Simulation summary

CuCoIrS4 (Imma) / DFT (r2SCAN) / plasma frequency 1.77 eV / root-mean-square Fermi velocity 1.77 ×10⁵ m/s / λ × ρ_0 30.3 ×10⁻¹⁶ Ω m² / ω_p,min 1.42 eV / highest plasma frequency ω_p in any direction 2.04 eV / resistivity–mean free path product along the best axis 23.7 ×10⁻¹⁶ Ω m²
In3PtPdTi3 (P-6, no. 174) / DFT (r2SCAN) / volume 18.1 Å^3/atom